Simulation summary

PBE+D3 gives orthorhombic barium cuprate (BaCuO2) [Cmcm, No. 63] a net magnetic moment μ of 0.0 μ_B/atom. r²SCAN+rVV10 predicts that tetragonal AgBrHgS [P4/mmm, No. 123] has a net magnetic moment μ of 0.0 μ_B/atom. r²SCAN+U gives monoclinic Li4MnO7Sn2 [C2/c, No. 15] a net magnetic moment μ of 0.0 μ_B/atom. rev-vdW-DF2 predicts that monoclinic MgPd3S6 [C2/m, No. 12] has a net magnetic moment μ of 0.0 μ_B/atom. GGA-PBE predicts that orthorhombic BiLaMn2O6 [Imm2, No. 44] has a net magnetic moment μ of 0.8 μ_B/atom. GGA-PBE predicts that orthorhombic Au4Cs2Sr [Pbam, No. 55] has a net magnetic moment μ of 0.0 μ_B/atom. r²SCAN gives Y2RuZn3 [R-3m] a net magnetic moment μ of 0.0 μ_B/atom. r²SCAN gives orthorhombic GeNa2OS2 [Cmc2_1, No. 36] a net magnetic moment μ of 0.0 μ_B/atom.